DFT results

calcium cadmium zinc oxide CaCd2ZnO4 in P1, No. 1 by DFT-PBEsol (remark: doubtful: it includes the strain energy of another functional's geometry) -> total energy minus that of the Pm configuration in which 46% of pairs are unlike 2.687 meV atom⁻¹